{"compound": "Ni4PdSn", "space_group": "P-1, No. 2", "method": "BEEF-vdW", "density of states within about 0.4 eV of the Fermi level [states/eV per atom]": 1.417}
{"compound": "Ti2TaGe", "space_group": "P4/mmm", "system": "In substituting for Ge, 1 in 8", "method": "MS0", "density of states within about 0.4 eV of the Fermi level [states/eV per atom]": 0.825}
{"compound": "Ti2W5", "space_group": "Fmmm", "system": "Zr substituting for Ti, 25% Zr", "method": "vdW-DF-C09", "density of states within about 0.4 eV of the Fermi level [states/eV per atom]": 0.815}
{"compound": "Ni5GeSi", "space_group": "P4/mmm", "method": "BLYP", "density of states within about 0.4 eV of the Fermi level [states/eV per atom]": 0.423}
{"compound": "In12Al11GeP20Sb4", "space_group": "P3m1", "method": "PBEsol", "density of states within about 0.4 eV of the Fermi level [states/eV per atom]": 0.108}
{"compound": "TiWRu3Co3", "space_group": "P4mm, No. 99", "system": "neutral antisite titanium on the cobalt sublattice (TiCo) (next to 6 Co, 2 Ru, 2 Ti and 2 W), supercell of 32 atoms", "method": "optPBE-vdW", "density of states within about 0.4 eV of the Fermi level [states/eV per atom]": 1.083}
{"compound": "Ta2WN3", "space_group": "P3, No. 143", "system": "hafnium substituting for tungsten (HfW), substituted fraction x = 1/6", "method": "r2SCAN", "density of states within about 0.4 eV of the Fermi level [states/eV per atom]": 0.309}
{"compound": "Pd3As", "space_group": "P1, No. 1", "system": "silicon substituting for arsenic (SiAs), substituted fraction x = 1/8", "method": "r²SCAN-L", "density of states within about 0.4 eV of the Fermi level [states/eV per atom]": 0.450}
{"compound": "Ta4AuC2As", "space_group": "P-6m2", "system": "Sb substituting for As, 1 in 4", "method": "MS0", "density of states within about 0.4 eV of the Fermi level [states/eV per atom]": 0.347}
{"compound": "Sc4ZnC2Bi", "space_group": "P-6m2, No. 187", "system": "lutetium substituting for scandium (LuSc) (site 2 of 2), substituted fraction x = 1/16", "method": "MVS", "density of states within about 0.4 eV of the Fermi level [states/eV per atom]": 0.473}
{"compound": "La2Rh3ZnP4", "space_group": "P-4m2, No. 115", "method": "r²SCAN+SOC", "density of states within about 0.4 eV of the Fermi level [states/eV per atom]": 0.359}
{"compound": "Nb2Mo2S7Se", "space_group": "P3m1, No. 156", "method": "r2SCAN", "density of states within about 0.4 eV of the Fermi level [states/eV per atom]": 0.352}
{"compound": "YFeSi", "space_group": "P4/nmm, No. 129", "system": "neutral yttrium-site vacancy (VY), supercell of 24 atoms", "method": "WC", "density of states within about 0.4 eV of the Fermi level [states/eV per atom]": 0.872}
{"compound": "NiPdSi", "space_group": "P-62m, No. 189", "method": "r²SCAN+rVV10", "density of states within about 0.4 eV of the Fermi level [states/eV per atom]": 0.317}
{"compound": "Ti3SnC", "space_group": "C2/m, No. 12", "system": "tungsten substituting for titanium (WTi) (site 2 of 2), substituted fraction x = 1/18", "method": "r²SCAN+SOC", "density of states within about 0.4 eV of the Fermi level [states/eV per atom]": 0.859}
{"compound": "CaPtGeSi2", "space_group": "I4mm, No. 107", "system": "lead substituting for germanium (PbGe), substituted fraction x = 1/9", "method": "vdW-DF3-opt2", "density of states within about 0.4 eV of the Fermi level [states/eV per atom]": 0.298}
{"compound": "HfZr3CN3", "space_group": "P4mm, No. 99", "system": "neutral antisite zirconium on the hafnium sublattice (ZrHf), supercell of 32 atoms", "method": "r²SCAN+SOC", "density of states within about 0.4 eV of the Fermi level [states/eV per atom]": 0.283}
{"compound": "La2Ni4AgP3", "space_group": "P-4m2, No. 115", "system": "neutral lanthanum-site vacancy (VLa), supercell of 30 atoms", "method": "r2SCAN", "density of states within about 0.4 eV of the Fermi level [states/eV per atom]": 0.556}
{"compound": "Ca4PtBiO", "space_group": "I4mm, No. 107", "system": "neutral bismuth-site vacancy (VBi), supercell of 35 atoms", "method": "r²SCAN+D3(BJ)", "density of states within about 0.4 eV of the Fermi level [states/eV per atom]": 0.344}
{"compound": "MoW2ZrS6Te2", "space_group": "Imm2", "method": "rVV10", "density of states within about 0.4 eV of the Fermi level [states/eV per atom]": 0.469, "energy of mixing from W3ZrS6Te2 and Mo3ZrS6Te2 in the Imm2 structure [meV/atom]": 11.51}
{"compound": "Ti3Ir2NiGaSi2", "space_group": "Amm2, No. 38", "method": "MVS", "density of states within about 0.4 eV of the Fermi level [states/eV per atom]": 0.605}
{"compound": "L12 ZrAl3", "system": "neutral zirconium-site vacancy (VZr), supercell of 32 atoms", "method": "MS2", "density of states within about 0.4 eV of the Fermi level [states/eV per atom]": 0.332}
{"compound": "LaY2Fe9", "space_group": "R-3m, No. 166", "system": "neutral iron-site vacancy (VFe) (site 1 of 3), supercell of 36 atoms", "method": "PBEsol", "density of states within about 0.4 eV of the Fermi level [states/eV per atom]": 1.153, "spin polarisation near the Fermi level [%]": -25.50, "net spin moment of the cell [μB]": 45.76, "largest spin moment on one atom [μB]": 2.235}
{"compound": "Ca2Zn3Ga4Al", "space_group": "P-4m2, No. 115", "method": "v2-sregTM", "remark": "doubtful", "density of states within about 0.4 eV of the Fermi level [states/eV per atom]": 0.286}